Simulation summary

compound & space group & theory & arithmetic mean of the Voigt and Reuss shear moduli [GPa] & Young's modulus (Voigt–Reuss–Hill average) [GPa] & polycrystalline Poisson's ratio ν (Hill average) & polycrystalline longitudinal elastic wave velocity v_l [km/s] & speed of sound (shear waves, polycrystal) [km/s] & Debye temperature from elastic constants [K] \\
\hline
ScInN₂ & P4/mmm & DFT (PBE) & 111.8 & 277.5 & 0.241 & 7.183 & 4.195 & 600.5 \\